Computed values

Crystal  Space group  System  Theory  Remark  Result  experimental value
manganese monoselenide  I-4m2, tetragonal  (110) plane strained biaxially by +1%  PBE  -  magnetic moment 0.00 μ_B/atom  -
LiAsF4  C2/m  -  PBE+D3(BJ)  -  average volume per atom 13.1 A^3/atom  -
Hf2ZrSe6  P-3m1, trigonal  (0001) plane strained biaxially by +1.6%  HSE06@PBE  -  calculated energy gap 1.04 eV  -
Sn2InAl3O8  Cm  -  SCAN  -  calculated direct band gap 2.146 eV  -
HfMo2N3  C2/m, monoclinic  +0.8% uniaxial strain parallel to [010]  PBE  -  electronic density of states near the Fermi level (within about 0.4 eV) 0.369 states/eV per atom; elastic strain energy 0.681 meV atom⁻¹; uniaxial tensile stress (negative in compression) 3.062 GPa  -
Ti2GeO6  C222, orthorhombic  -  PBE+U  -  CBM effective mass 1.54 m_0  -
KBiO2  R-3m, rhombohedral  -  HSE06+D3(BJ)-ATM  -  calculated energy gap 1.83 eV  -
LiCuMn4S8  F-43m, cubic  -  SevenNet-l3i5 (machine-learned potential)  -  lowest q = 0 optical phonon frequency ν_opt (minus sign if imaginary) 90.37 cm-1  -
GeSi4C5  I-4, tetragonal  using the SnSi4C5 cell parameters  PBEsol  without LO-TO splitting  ω_max(Γ) 786 cm-1  -
lead hafnium oxide  P4mm, tetragonal  -  PBEsol  -  theoretical density 10.28 g/cm³; average nearest-neighbor distance 2.134 angstrom; length of lattice vector a 4.097 angstrom; unit cell dimension c 4.172 angstrom; smallest separation between any lead atom and another atom 2.572 angstrom  -
MgAlSi  P4/nmm, tetragonal  -  SevenNet-l3i5 (machine-learned potential)  -  lowest q = 0 optical phonon frequency ν_opt (minus sign if imaginary) 70.17 cm-1  -
10H-ZnS  P63mc  at 1.5 GPa  r2SCAN+D3(BJ)-ATM  -  CBM effective mass 0.20 m_0  ZnS (phase not stated) at ambient pressure: electron mass 0.28 m_e (300 K)
dicalcium stannate  Pbam, orthorhombic  using the Ca2PbO4 cell parameters  HSE06@PBE  -  calculated energy gap 4.04 eV  unstrained Ca2SnO4 (Pbam): band gap 5.05 eV
Ba2ZrTiO6  P4mm, tetragonal  input structure in space group P4mm  MACE-MPA-0 (machine-learned potential)  -  average volume per atom 14.5 A^3/atom  -
BaSrTi2O6  Pm  -1.5% uniaxial strain along [100]  rigid-ion Morse (force field)  doubtful  average volume per atom 12.4 A^3/atom  -
NaAgSc2Te4  P4/mmm  -  PBEsol  -  electronic density of states near the Fermi level (within about 0.2 eV) 0.265 states/eV per atom  -